Simulation summary

Fe$_{2}$Cu$_{2}$Sr$_{3}$O$_{5}$S$_{2}$ (No. 139) by r2SCAN → site magnetic moment (max.) 3.58 μB, μ_0M_s 0.00 T, E(lowest non-FM order) − E(FM) -374 meV per magnetic atom